First-principles data

lithium samarium dysprosium telluride (Li3Sm2DyTe6) (space group C2/m) / r²SCAN+rVV10 / electron effective mass for density of states calculations: 1.0 m0 / Nc at 300 K: 2.7e+19 per cm³ / energy separation between the two lowest conduction bands: 0.39 eV / effective mass of holes: 0.54 m0 / valence-band density-of-states effective mass: 1.2 m0 / effective density of states for holes at T = 300 K: 3.3e+19 per cm³
thallium cerium selenide (TlCeSe2) (space group R-3m) / r²SCAN+rVV10 / electron effective mass for density of states calculations: 18 m0 / Nc at 300 K: 1.9e+21 per cm³ / energy difference from the first conduction band to the next with the same spin: 0.00 eV / valence-band density-of-states effective mass: 26 m0 / effective density of states for holes at T = 300 K: 3.4e+21 per cm³ / separation of the two highest valence bands in the VBM spin channel: 0.61 eV
CdTcO4I (space group C2/m) / r2SCAN / electron effective mass for density of states calculations: 5.9 m0 / Nc at 300 K: 3.6e+20 per cm³ / energy separation between the two lowest conduction bands: 0.03 eV / effective mass of holes: 3.2 m0 / valence-band density-of-states effective mass: 4.9 m0 / effective density of states for holes at T = 300 K: 2.7e+20 per cm³
RbNaThCl6 (space group P-31c) / r²SCAN+rVV10 / electron effective mass for density of states calculations: 37 m0 / Nc at 300 K: 5.6e+21 per cm³ / energy separation between the two lowest conduction bands: 0.00 eV / effective mass of holes: 21 m0 / valence-band density-of-states effective mass: 25 m0 / effective density of states for holes at T = 300 K: 3.2e+21 per cm³